Simulation summary

Formula & System & Functional & Remark & Energy change on moving the solute from a substitutional site in bulk Cu to the free-surface site where cleavage leaves it [eV] \\
\hline
Ta-doped Cu Σ5 (210)[001] symmetric tilt grain boundary (fcc) & Γ = 1/0.86 atoms/nm² & r²SCAN & not checked against measurements & 1.10 \\